DFT results

| Crystal | Space group | Case | Theory | Result | measured |
|---|---|---|---|---|---|
| CaHOF | R3m | +1.6% biaxial strain in the (0001) plane, other dimensions held | DD-r2SCANH | theoretical smallest direct gap 9.576 eV | - |
| titanium digermanide (TiGe2) | Fddd, No. 70 | same cell size and shape as TiSi2 | r2SCAN+SOC | theoretical band gap 0.0 eV | unstrained TiGe2 (Fddd): band gap = 0 eV (metallic, no gap) |